DFT results

## K₂LaYO₄ (potassium lanthanum yttrium oxide) (space group P2/m), shear strain of +3.38% between the [010] and [001] directions
DFT (r2SCAN) results
static relative permittivity: 16